{"formula": "amorphous oxide with a metal composition of In:Ga:Zn = 10:1:1", "case": "O atom (neighbours Ga at 1.91 Å (which has 5 O), Zn at 2.05 Å (5 O), In at 2.31 Å (6 O), In at 2.57 Å (6 O)), sample from quench run 7, no defects, structurally rearranged to lower energy, line broadening of 1 eV, absolute energy scale set by the measured peak of ZnO", "xc": "LAK with a full core hole on r²SCAN geometries", "remark": "not checked against measurements; a learned potential made the glass", "O K-edge XAS peak cross-section (1st of 4 peaks) [Mb]": 1.27, "O K-edge XAS intensity at the top of peak 2 of 4 (as a cross section) [Mb]": 0.78, "σ_peak (O K-edge XAS, peak 3 of 4) [Mb]": 0.47, "maximum cross-section of the 4th of 4 peaks in the O K-edge absorption spectrum [Mb]": 0.40}
{"formula": "non-crystalline In-Ga oxide of metal composition In:Ga = 1:1", "case": "mean spectrum of 8 random O atoms, quenched sample no. 5, free of defects, convolved with a 1 eV broadening function, energies calibrated on the observed peak of ZnO", "xc": "LAK with a full core hole on r²SCAN geometries", "remark": "not checked against measurements; a learned potential made the glass", "O K-edge XAS peak cross-section (1st of 2 peaks) [Mb]": 0.86, "O K-edge XAS intensity at the top of peak 2 of 2 (as a cross section) [Mb]": 0.72}
{"formula": "amorphous Ga-Zn oxide (Ga:Zn = 1:1)", "case": "O atom (neighbours Ga at 1.83 Å (which has 4 O), Zn at 1.87 Å (4 O), Zn at 1.91 Å (4 O)), defect-free, quenched sample 3, 1 eV broadening, energy scale calibrated to ZnO's measured peak", "xc": "r²SCAN with half a core hole", "remark": "not checked against measurements; a learned potential made the glass", "O K-edge XAS peak cross-section (1st of 3 peaks) [Mb]": 1.27, "O K-edge XAS intensity at the top of peak 2 of 3 (as a cross section) [Mb]": 0.83, "σ_peak (O K-edge XAS, peak 3 of 3) [Mb]": 0.47}
{"formula": "amorphous InGaZnO4 cooled from the melt at 270 K/ps", "case": "O atom (neighbours Zn at 1.96 Å (which has 4 O), In at 2.10 Å (4 O), In at 2.24 Å (6 O), In at 2.37 Å (6 O)), quenched sample no. 6, free of defects, convolved with a 1 eV broadening function, energies calibrated on the observed peak of ZnO", "xc": "r²SCAN with a full core hole", "remark": "not checked against measurements; a learned potential made the glass", "O K-edge XAS cross section at the maximum of the sole peak [Mb]": 1.01}